Calculated properties

formula, case, functional, effective coordination number of N, mean bond length of N [Å]
"sphalerite-type AlN with Zn and Mo occupying 25% and 8.33% of the cation sublattice, respectively", "cell and ions relaxed to zero stress, single Al32Zn12Mo4N48 SQS cell", r2SCAN+rVV10, 3.8, 1.909